With r2SCAN+rVV10, we obtain for K5LaTe8 in I-4 a formation energy per atom of -1.05 eV per atom.
Calculations on Ca2LiNTe in P4/mmm with r²SCAN yield a formation energy per atom of -1.26 eV per atom.
Calculations on Ga5CuSe8 in P-42m with r²SCAN yield a formation energy per atom of -0.67 eV per atom.
Calculations on AgPtK in P4/mmm with r²SCAN yield a formation energy per atom of 0.60 eV per atom.
Calculations on Sn2AgY in P4/mmm with r²SCAN yield a formation energy per atom of -0.43 eV per atom.
Calculations on BaHgSe2 in Cmc21 with vdW-DF-cx yield a formation energy per atom of -1.17 eV per atom.
Calculations on Pd2HfTl in Fm-3m with r²SCAN yield a formation energy per atom of -0.49 eV per atom.
Calculations on cesium thorate (Cs2ThO3) in Cmc21 with r²SCAN yield a formation energy per atom of -2.65 eV per atom.